Computed values

Crystal, Space group, System, Theory, Remark, Result
orthorhombic V5Ru, Cmmm, (100) in-plane biaxial strain of +0.75%, GGA-PBEsol, -, density of states N(E) averaged over approximately E_F ± 0.2 eV 0.972 states/eV per atom; strain energy per atom 1.341 meV per atom; mean in-plane stress σ_∥ (positive = tensile) 2.055 GPa
trigonal Ta2NbV3C3, P3m1, -, WC, "doubtful: the average over energy may be far from the value at the Fermi level itself, and can even change the other way", density of states N(E) averaged over approximately E_F ± 0.2 eV 0.417 states/eV per atom